DFT results

1. alarsite (AlAsO4): r2SCAN size of the As NMR quadrupolar coupling C_Q 10.3 MHz, highest-frequency As NQR line 5.74 MHz
2. LaRh3Ge2 in Imma: r2SCAN size of the Ge NMR quadrupolar coupling C_Q 37.5 MHz, highest-frequency Ge NQR line 5.82 MHz
3. Cs2KAmCl6 in Fm-3m: r²SCAN+rVV10 size of the K NMR quadrupolar coupling C_Q 0.189 MHz, highest-frequency K NQR line 0.094 MHz, electric field gradient V_zz at Cl 1.81 ×10²¹ V/m², quadrupole asymmetry parameter for chlorine 0.30, size of the Cl NMR quadrupolar coupling C_Q 3.57 MHz, highest-frequency Cl NQR line 1.81 MHz
4. CsKMo3O10 in P-1: r2SCAN size of the K NMR quadrupolar coupling C_Q 2.94 MHz, highest-frequency K NQR line 1.52 MHz